Calculated properties

According to DFT-LDA, KLaHf2O6 (P4/mmm) (remark: doubtful: it includes the strain energy of another functional's geometry) has an E_f of -3.60 eV/atom.

At the MS2 level, rock-salt GeC (Fm-3m) (remark: doubtful: it includes the strain energy of another functional's geometry) shows an E_f of 1.23 eV/atom.

According to DFT-LDA, Ga3BN2Sb2 (Pm) (remark: doubtful: it includes the strain energy of another functional's geometry) has an E_f of -0.24 eV/atom.

According to PET-MAD-S 1.6 (machine-learned potential), Zr2GeAs3 (P-4m2) has an E_f of -0.90 eV/atom.

At the HSE level, Be2SnPbAs4 (I-4) (remark: doubtful: it includes the strain energy of another functional's geometry) shows an E_f of -0.18 eV/atom.

According to DFT-LDA, VMoSiC3 (P3m1) (remark: doubtful: it includes the strain energy of another functional's geometry) has an E_f of 0.24 eV/atom.

According to PET-OMat-S (machine-learned potential), SrPt2Zn3 (P6/mmm) has an E_f of -0.62 eV/atom.

At the HSE level, PbCoF4 (C2/m) (remark: doubtful: it includes the strain energy of another functional's geometry) shows an E_f of -2.41 eV/atom.

According to rVV10, C6H2F4 (P2_1/c) has an E_f of -0.70 eV/atom.

At the DFT-LDA level, ordered Sn1.5Si1.5N4 (C2) (remark: doubtful: it includes the strain energy of another functional's geometry) shows an E_f of -0.77 eV/atom.

At the TM level, SrGaBi2 (P4/mmm) shows an E_f of -0.44 eV/atom.

According to GGA-PBEsol, Li2CaY3S6 (C2/m) has an E_f of -2.01 eV/atom.

At the DFT-LDA level, Ag7Cu (R-3m) (remark: doubtful: it includes the strain energy of another functional's geometry) shows an E_f of 0.07 eV/atom.

At the WC level, LiNa2F4 (Fd-3m) (remark: doubtful: it includes the strain energy of another functional's geometry) shows an E_f of -2.22 eV/atom.

At the MACE-MPA-0 (machine-learned potential) level, SnSi4CGe4 (I-4m2) shows an E_f of 0.25 eV/atom.

According to WC, In3As2Sb (P-3m1) (remark: doubtful: it includes the strain energy of another functional's geometry) has an E_f of -0.05 eV/atom.